orthorhombic ScGeNO2 (Imma, no. 74) by SevenNet-l3i5+D3(BJ) (machine-learned potential) => formation energy -1.77 eV/atom
tetragonal AlGaInSb3 (I4mm, no. 107) by r²SCAN-L => formation energy 0.00 eV/atom
orthorhombic Zn5In7 (Pmm2, no. 25), in the In7Sn5 lattice by DFT-PBEsol (remark: doubtful) => density of states within about 0.4 eV of the Fermi level 0.453 states/eV per atom
monoclinic Ag3ScAs2O8 (C2/m, no. 12), under biaxial strain of +0.8% in the (100) plane by DFT-HSE06 => calculated smallest direct gap 2.888 eV, energy relative to the unstrained cell 0.507 meV/atom, mean in-plane stress, positive in tension 0.958 GPa